Within r2SCAN, LuCo4B4 (P42/n) is found to have a density of 8.53 g/cm^3, a ΔE vs. competing phases of -9 meV atom⁻¹ and a density of states at the Fermi level of 0.25 per eV per atom.
Within G0W0 from r2SCAN (with r2SCAN's spin-orbit coupling added), BaPdS2 (I41/amd) is found to have a calculated G0W0+SOC direct band gap of 1.94 eV and a calculated offset of the smallest direct gap above the band gap in G0W0 with SOC of 0.17 eV.
Within vdW-DF3-opt2, PbSnS2 (Cm) is found to have a magnetic moment of 0.00 μB per atom.
Within r2SCAN, Sm2Pt2O7 pyrochlore is found to have a ΔE_f of -2.18 eV atom⁻¹.
Within r2SCAN, the (010) surface of LuHf2Pt3SnGeBi (C2221) is found to have a γ_surf of 1.56 J/m².
Within r2SCAN, Mg2Ta2Mo3Si2N10 (C2/m) is found to have a rigidity modulus of 99 GPa and a Young's modulus of 241 GPa.
Within r2SCAN+rVV10, KRhSe2 (R-3m) is found to have a cell volume per atom of 22.5 Å³ per atom.
The (111) surface of Li2PdAl (F-43m) was studied in r2SCAN, where its γ_surf equals 0.81 J/m².
ordered Ti3In0.5Ga0.5 (Pm-3) was studied in PBEsol, where its cell volume per atom equals 16.5 Å³ per atom.
Within HSE06, TiTe2O6 (C2) is found to have a calculated energy gap of 4.07 eV.
Within PBEsol, the (120) facet of Hf4CuAu3 (Pmm2) is found to have a γ_surf of 1.85 J/m².
Ni4Zn3Ge (Im-3m) was studied in r2SCAN, where its rigidity modulus equals 38 GPa and its Young's modulus equals 107 GPa.
SrCaNF (Pmmn) was studied in HSE06, where its magnetic moment equals 0.00 μB per atom.
Zr4C3 (I4132) was studied in r2SCAN, where its B_0 equals 176 GPa.
VSiO(PO4)2 (P4/ncc) was studied in r2SCAN+U, where its theoretical specific capacity for lithium insertion equals 92 mAh/g.
Mo3Co2Cu3 (P2/m) was studied in r2SCAN, where its maximum atomic magnetic moment μ_max equals 1.49 Bohr magnetons, its magnetization equals 0.00 T and its magnitude of the spin polarization at the Fermi level equals 0.00 %.